Computed values

formula, symmetry, theory, remark, mixing enthalpy with respect to Pc Ag2BiO3 and Pc Cu2BiO3 [meV/atom]
Bi2AgCu3O6, "P2_1/c, No. 14", SevenNet-0 (machine-learned potential), doubtful: the cell and its end members may not have kept one structure, -2.985